| crystal | system | method | remark | mean reaction energy per molecule [eV] | energy change on re-adsorption of the most loosely bound inhibitor molecule [eV] |
|---|---|---|---|---|---|
| hydroxylated monoclinic ZrO₂ (1̄11) surface with a bridging OH density of 4.5 nm⁻² | full inhibitor layer of ethanol (bound by EtOH + OH* → C2H5O* + H2O), 1.33 nm² supercell, coverage of 4.5 molecules/nm² | rev-vdW-DF2//r²SCAN+rVV10 | r2SCAN+rVV10 missed its lab check on layers' densities and losses | -0.17 | -0.12 |
| bare W(110) surface | full inhibitor layer of butanethiol (bound by BuSH → C4H9* + S* + ½ H2), 1.48 nm² supercell, coverage of 2.7 molecules/nm² | optB88-vdW//r²SCAN+rVV10 | r2SCAN+rVV10 missed its lab check on layers' densities and losses; the first product reacted further; this form may be reached only by further steps | -3.89 | -3.65 |
| amorphous Al₂O₃ with 7.2 OH/nm² | full inhibitor layer of aniline (bound by aniline + OH* → C6H6N* + H2O), 1.11 nm² supercell, coverage of 4.5 molecules/nm² | optB88-vdW//r²SCAN+rVV10 | r2SCAN+rVV10 missed its lab check on layers' densities and losses; one patch of a glass that a learned potential made; the full layer is unfavourable at 200 °C and 100 Pa; the slab has a lower form | 0.20 | 0.27 |
| amorphous Si3N4 with 4.3 NH2 and 4.3 NH per nm² | full inhibitor layer of butylamine (bound by BuNH2 → C4H11N*), 1.16 nm² cell, 1.7 molecules per nm² | optB88-vdW//r²SCAN+rVV10 | r2SCAN+rVV10 missed its lab check on layers' densities and losses; another form might fill its gaps; one patch of a glass that a learned potential made; sensitive to the site; the slab has a lower form | -0.93 | -0.77 |
| bare Mo(110) surface | full inhibitor layer of bis(dimethylamino)dimethylsilane (bound by SiMe2(NMe2)2 → SiC6H17N2* + ½ H2), 1.54 nm² supercell, coverage of 2.0 molecules/nm² | r²SCAN+rVV10 | this method missed its lab check on layers' densities and losses; the full layer is bonded otherwise than a lone molecule | -1.44 | -0.76 |
| amorphous RuO₂ film on Ru(0001) bearing 3.8 OH/nm² (model of the native oxide on Ru) | full inhibitor layer of acetic acid (bound by AcOH + OH* → C2H3O2* + H2O), 1.57 nm² supercell, coverage of 3.8 molecules/nm² | rev-vdW-DF2//r²SCAN+rVV10 | r2SCAN+rVV10 missed its lab check on layers' densities and losses; its electronic state is in doubt; one patch of a glass that a learned potential made; sensitive to the site | -0.37 | -0.23 |
| bare Pt(111) surface | full inhibitor layer of butanethiol (bound by BuSH → C4H9S* + ½ H2), 1.67 nm² supercell, coverage of 5.4 molecules/nm² | rev-vdW-DF2//r²SCAN+rVV10 | r2SCAN+rVV10 missed its lab check on layers' densities and losses | -1.46 | -1.11 |
| TiN (100), bare | full inhibitor layer of (diethylamino)trimethylsilane (bound by SiMe3(NEt2) → SiC7H18N* + ½ H2), 1.78 nm² supercell, coverage of 1.7 molecules/nm² | r²SCAN+rVV10 | this method missed its lab check on layers' densities and losses; this layer may not form | -0.72 | -0.83 |